## amorphous SiO2 surface bearing 4.1 OH groups per nm², reaction O-[C4H12NSi]* + HfCl4 → O-HfCl3* + [C4H12NSi]Cl at a full inhibitor layer of bis(dimethylamino)dimethylsilane (bound by SiMe2(NMe2)2 + H* → SiC4H12N* + C2H7N; 2.1 per nm²), in-plane cell area 1.45 nm²
rev-vdW-DF2//r2SCAN+rVV10 results
remark: not checked against measurements; one patch of a glass that a learned potential made; other bonds change too; the slab has a lower form
ΔE_rxn (separated reactants → adsorbed products): -0.52 eV
overall energy change of reaction from isolated reactants to isolated products: 0.01 eV

## reaction Hf(N(CH3)2)2(NH3)* → Hf(N(CH3)2)2(NH2)* + H* on Hf/N-terminated HfN(100)
rev-vdW-DF2 results
remark: this method puts whole depositions too far uphill; the program warned about an electronic state
energy of reaction with all species adsorbed separately: -0.78 eV

## clean Ru(0001), reaction CoCp(CO)2 → Co(C5H5)(CO)* + CO* (dissociative adsorption), in-plane supercell area 1.01 nm²
RPBE//r2SCAN+rVV10 results
remark: not checked against measurements
overall reaction energy, from the separated reactants to the product: -1.75 eV
energy of the product at the best site found, relative to the separated reactants: -2.01 eV

## the reaction NH3* + O* → NH2* + OH* on Ni-terminated δ-Ni2Si(100) (axes b < a < c)
rev-vdW-DF2 results
remark: not checked against measurements
energy of reaction with all species adsorbed separately: 0.04 eV

## 2×1-reconstructed Si(100) with both atoms of each dimer terminated by one H apiece, reaction Mo(MeCp)(CO)2(NO) → MoC8H7NO3* (in which the surface's Si-Si bond parts; Mo(MeCp)(CO)2(NO) = dicarbonyl(methylcyclopentadienyl)(nitrosyl)molybdenum), in-plane cell area 1.18 nm²
rev-vdW-DF2//r2SCAN+rVV10 results
remark: not checked against measurements; other bonds change too
ΔE_rxn (separated reactants → adsorbed products): -0.68 eV

## otherwise clean Si0.5Ge0.5(001)-(2×1) coherently strained to Si (−2.0% strain), reaction BCl2* → BCl* + Cl* (decomposition of an adsorbed fragment; the group's Cl moves to a surface Si atom that is two bonds from its site, and its B atom bonds to a surface Ge atom that is two bonds from its site) at the two atoms of one dimer (Si-BCl2 and Si-Cl), in-plane supercell area 2.36 nm²
r2SCAN+rVV10 results
remark: not checked against measurements; a state with two lone dangling bonds may have a lower, spin-polarized form; one random arrangement of the alloy
reaction energy: 0.02 eV

## clean Mo(110), reaction Hthd → C11H19O2* + H* (by C-H scission; Hthd = 2,2,6,6-tetramethyl-3,5-heptanedione (enol)), in-plane cell area 1.54 nm²
rev-vdW-DF2//r2SCAN+rVV10 results
remark: not checked against measurements
reaction energy from the separated reactants to the adsorbed products, with the surface annealed: -2.94 eV

## reaction Ru(cyclo[CH2CHCHCHCHCH])* → Ru* + cyclo[CH2CHCHCHCHCH]* on Ru/Si-terminated CsCl-type RuSi(110)
rev-vdW-DF2 results
remark: this method puts whole depositions too far uphill
energy of reaction with all species adsorbed separately: 1.10 eV

## hydroxylated monoclinic HfO2(001), with 7.6 bridging OH per nm², reaction O-H* + (O)2Hf(NMe2)2* → (O)3Hf(NMe2)* + HNMe2 (later ligand exchange; following O-H* + Hf(NMe2)4 → O-Hf(NMe2)3* + HNMe2 and then O-H* + O-Hf(NMe2)3* → (O)2Hf(NMe2)2* + HNMe2; the grafted Hf is bonded to three O of the surface), 1.06 nm² cell
r2SCAN+rVV10 results
remark: not checked against measurements; may be largely strain
reaction energy to the separated products: 0.85 eV
energy of reaction to the adsorbed products (desorption not included): -0.36 eV
E_des of the gaseous product: 1.21 eV

## reaction CHCHCHCCHCHO* + O* → CHCHCHCCHCO* + OH* on the Ir(111) surface
r2SCAN+rVV10//rev-vdW-DF2 results
remark: not checked against measurements
energy of reaction with all species adsorbed separately: -0.33 eV

## elementary step TiCl3* + * → TiCl2* + Cl* on Al3Ti(110) with Al termination
RPBE//rev-vdW-DF2 results
remark: this method puts whole depositions too far uphill
energy of reaction with all species adsorbed separately: 0.18 eV

## reaction CH3O* + NH3* → CH3OH* + NH2* on N-terminated ε-TaN(10-11)
r2SCAN+rVV10//rev-vdW-DF2 results
remark: not checked against measurements
energy of reaction with all species adsorbed separately: 0.59 eV